DFT results

Formula  Case  Method  Remark  s-channel spin population in the atom's projector augmented-wave sphere [electrons]  p contribution to the atom's net spin in its projector augmented-wave (PAW) sphere [electrons]  d-orbital spin population in the atom's PAW sphere [electrons]
InGaZnO4 (amorphous)  Ga atom (neighbours O at 1.86, 1.88 and 1.89 Å; H at 1.56 Å; nearest metal Ga at 3.05 Å; 1.56 Å from the defect) at an O vacancy holding two H (charge +1; as one H on metal and a hydroxyl; the missing O was bonded to 1 In and 2 Ga; nearest metals Ga at 2.0 Å, Ga at 2.2 Å, In at 2.3 Å, Zn at 2.9 Å and Zn at 3.0 Å)  HSE06 on r²SCAN geometries  a learned potential made the glass; it may ionize in a larger cell; this form is never the stable one in HSE06  0.009  0.011  0.001